DFT results

r2SCAN+D3(BJ) predicts that ordered V3Sn0.25Ge0.75 (space group Pmmm, orthorhombic) has an electronic density of states near the Fermi level (within about 0.4 eV) of 1.144 states/eV per atom.

optB86b-vdW predicts that Ga_Hg in Cd2HgS2Se (space group Cmc2_1, orthorhombic) (1 in 6) (remark: doubtful: it includes the strain energy of another functional's geometry) has a substitution energy of -0.50 eV.

PBEsol gives Pd12Ag3Cu (space group P4/mmm) an electronic density of states near the Fermi level (within about 0.4 eV) of 0.976 states/eV per atom.

PBEsol gives neutral Zn_i in AsCu3S4 (space group P-43m, cubic) (32-atom cell) (remark: doubtful: a label or description may not fit the structure that was computed) a maximum host-atom displacement of 2.585 Å.

PBEsol gives neutral V_Al (site 6 of 6) in ordered Ga0.25Al0.75As (space group P3m1, trigonal) (64-atom cell) (remark: doubtful) a net μ_spin per cell of 1.059 Bohr magnetons.

HSE06 predicts that Si_Cr in L12 CrPt3 (space group Pm-3m, cubic) (1 in 8) has an electronic density of states near the Fermi level (within about 0.4 eV) of 0.757 states/eV per atom, a spin polarization around the Fermi energy of 30.14 %, a net μ_spin per cell of 24.62 Bohr magnetons and a largest atomic spin magnetic moment of 3.656 Bohr magnetons.

r2SCAN+D3(BJ) gives Mo2S8TiV (space group P3m1, trigonal) an electronic density of states near the Fermi level (within about 0.4 eV) of 0.195 states/eV per atom, a spin polarization around the Fermi energy of -19.48 % and a largest atomic spin magnetic moment of 0.981 Bohr magnetons.

r2SCAN+D3(BJ)-ATM predicts that As_Se (5-fold site) in barium triselenide (BaSe3) (space group Cmcm, orthorhombic) (1 in 24) has a net μ_spin per cell of 1 Bohr magnetons and a largest atomic spin magnetic moment of 0.304 Bohr magnetons.